Compound; System; Method; Remark; Result
regular As–As bond with a single additional O atom, near the Al2O3/As-terminated GaAs(001) interface; top interface Al2O3/GaAs(001) with As termination, no. 1, 1.0 Å on the GaAs side; r²SCAN; "one site in one model; one charge is only metastable; the passivant doesn't stay bonded at the defect; the defect moves or rebonds away from this site; includes a wider rearrangement of the stack; the same calculation in HSE06 missed its lab check"; "transition level above valence band of GaAs (+2/0) -0.39 eV; transition level above valence band of GaAs (+1/0) -0.94 eV; transition level above valence band of GaAs (0/-1) 0.87 eV; transition level above valence band of GaAs (-1/-2) -0.07 eV"
As vacancy near the heterointerface of Al0.25Ga0.75As grown pseudomorphically on GaAs(001); 6.4 Å from the interface 1 plane, in GaAs, coordinated to 4 Ga; HISS; "one site in one model; the defect moves or rebonds away from this site; not converged with the cell's size; the same calculation in HSE06 missed its lab check"; transition level above valence band of GaAs (-1/-3) 1.04 eV
O vacancy close to the GaAs(110)/HfO2 interface; 2.0 Å inside the amorphous HfO2 layer from interface 1, the top (110) GaAs face, 3 Hf neighbours bonded; TASK; "one site in one model; the glass itself may hold the carrier; the same calculation in HSE06 missed its lab check"; transition level above valence band of GaAs (0/-2) 1.19 eV